Calculated properties

Cs2ZnCl3F2 (Amm2) | r2SCAN meta-GGA (remark: doubtful: the cell and its end members may not have kept one structure) | energy of mixing from Cs2ZnF5 and Cs2ZnCl5 in the P4/mmm structure: -1.531 meV/atom